First-principles data

HSE run on C18H12FNO3 (space group P-1, no. 2) finished: theoretical VBM–CBM gap = 1.96 eV
HSE run on AgAsNi2O6 (space group R3, no. 146) finished: theoretical VBM–CBM gap = 1.22 eV